Interstitial H (charge -1; 1.1 Å into the orthorhombic HfO2 from the interface; nearest its centre are H at 0.0 Å, Hf at 2.0 Å and Hf at 2.0 Å) in a stack of amorphous SiO2 with an orthorhombic HfO2(100) overlayer was studied in PBEsol on HSE06 geometries (remark: atoms' shifts narrowly missed their lab check; one small model of the interface), where its initial-state O 1s binding-energy shift caused by the defect (one atom 2.5 Å from the defect's centre, the higher in value of 2 sorts there) equals -0.04 eV, its initial-state O 1s binding-energy shift caused by the defect (one atom 2.6 Å from the defect's centre) equals -0.17 eV, its initial-state Hf 4f binding-energy shift caused by the defect (one atom 2.7 Å from the defect's centre) equals -0.25 eV, its initial-state O 1s binding-energy shift caused by the defect (one atom 2.8 Å from the defect's centre) equals -0.30 eV, its initial-state O 1s binding-energy shift caused by the defect (one atom 2.9 Å from the defect's centre) equals -0.23 eV and its initial-state Hf 4f binding-energy shift caused by the defect (one atom 3.0 Å from the defect's centre) equals -0.20 eV.
Within PBEsol on HSE06 geometries, an O vacancy with added H (charge +1; 0.8 Å into the orthorhombic Hf0.5Zr0.5O2 from the interface; nearest its centre are H at 0.0 Å, Zr at 2.0 Å and Hf at 2.0 Å) in a stack of amorphous SiO2 with an orthorhombic Hf0.5Zr0.5O2(100) overlayer (remark: atoms' shifts narrowly missed their lab check; one small model of the interface; the alloy is an ordered stand-in) is found to have an initial-state O 1s binding-energy shift caused by the defect (one atom 3.2 Å from the defect's centre) of 0.30 eV and an initial-state Hf 4f binding-energy shift caused by the defect (one atom 3.2 Å from the defect's centre) of 0.19 eV.